Simulation summary

nickel monoaluminide (Pm-3m), substrate-free layer, 1.07 nm thick, parallel to the (111) plane, 13 atomic layers, both faces Al-terminated, with 7.1 Cl atoms/nm² adsorbed in an ordered layer on the top face, 300 K, current along [10-1], by projection on atomic spheres by r2SCAN -> ballistic conductance projected onto layer 6 from the top (Ni), normalised to the total 15.9 %, ballistic conductance projected onto layer 7 from the top (Al), normalised to the total 1.5 %, ballistic conductance projected onto layer 8 from the top (Ni), normalised to the total 17.2 %, ballistic conductance projected onto layer 9 from the top (Al), normalised to the total 1.2 %, ballistic conductance projected onto layer 10 from the top (Ni), normalised to the total 14.6 %, ballistic conductance projected onto layer 11 from the top (Al), normalised to the total 1.5 %